the reaction Si3H8* → SiH3SiH2SiH2* + H* on Si-terminated Mo3Si(110) precovered with 17.0 O per nm², 1.35 nm² cell | rev-vdW-DF2 (remark: this method missed its lab check on clean surfaces' barriers; the layer has a lower arrangement that the search missed; the surface itself rearranges; counts from the reactant's rearranged layer; the top may be too high, as its layer is in a higher form than the reactant's; the search may have missed a lower arrangement of the layer; may include a further rebuilding of the surface; a lower path, on which other bonds change too, may exist) | ETS relative to the gas-phase reactant 0.50 eV
amorphous In-Ga-Zn oxide (In:Ga:Zn = 1:4:1), nearest metal to an H on metal at an O vacancy holding one H (charge -1; with two electrons trapped on metals) | r²SCAN (remark: such values missed their lab check; a learned potential made the glass; some sites may ionize in a larger cell; some sites include a lasting rearrangement of the glass; most sites are probably less stable than at charge +1) | mean absolute ⁶⁷Zn quadrupolar coupling constant C_Q over 6 sites where that atom is Zn 21.2 MHz | smallest absolute ⁶⁷Zn NQCC (C_Q) of 6 sites with Zn in that position 8.6 MHz | greatest magnitude of C_Q = e²qQ/h for ⁶⁷Zn among 6 sites where the species is Zn 35.4 MHz | standard deviation (1σ) of the magnitude of the ⁶⁷Zn quadrupolar coupling constant C_Q over 6 Zn sites 11.1 MHz | mean abs(C_Q) of ⁶⁷Zn over 3 sites coordinated by 3 O and 1 H 20.4 MHz | mean abs(C_Q) of ⁶⁷Zn over 3 sites coordinated by 4 O and 1 H 21.9 MHz
a free-standing (110) film of 6 cation layers cut from tetragonal (P42/nmc) Hf0.5Zr0.5O2, indexed on a 3.6 × 3.6 × 5.2 Å cell, Hf and Zr in alternate planes, with 2 HCl taken up on each face per 26 Å² cell | r2SCAN+rVV10 (remark: not checked against measurements; the bare film is only metastable; it may have no barrier to the lower form; sensitive to the arrangement of H; only metastable) | ionisation potential shift relative to the clean slab (measured from the bulk valence band maximum, averaged over the two faces) 0.71 eV
Si-H cleavage reaction between the HF2⁻ anion and the native oxide layer on Si in aqueous media (cluster model: Si(OSiH3)(SiH3)2-H), 3 further explicit waters, etchant at 1 mol/L, associative path | PBE0-D3(BJ)/SMD//B3LYP-D4 (remark: this method missed its lab check; no saddle was found, so a constrained structure stands in for it) | activation free energy from the separated reactants to the first transition state (Si–F bond formation) at 25 °C 39.3 kJ mol⁻¹